Computed values

formula  space group  case  theory  remark  surface energy γ [J/m2]
PdAuCuSn2 (11-20)  #156  film thickness 8.8 Å  r²SCAN+SOC  doubtful: it includes the strain energy of another functional's geometry  0.7
ScWN3 (001)  #11  film thickness 7.5 Å  DFT-LDA  doubtful: it includes the strain energy of another functional's geometry  1.2
CoGe (100)  #62  film thickness 5.4 Å  DFT (PBEsol)  -  2.5
RhPt8Pd2  C2/m  (001) surface, 17.8 Å film  HSE06 hybrid DFT  doubtful: it includes the strain energy of another functional's geometry  1.9
GeSi6C (11-20)  #160  film thickness 7.4 Å  PET-OMat-S (machine-learned potential)  -  1.2
AgAlS2 (100)  #33  film thickness 13.2 Å  PET-OMat-S (machine-learned potential)  -  0.4
Tl3ClBr2 (001)  #71  film thickness 13.7 Å  HSE06 hybrid DFT  -  0.1
YTaN2O  Pnma  (100) surface, 8.5 Å film  MACE-MPA-0 (machine-learned potential)  -  1.4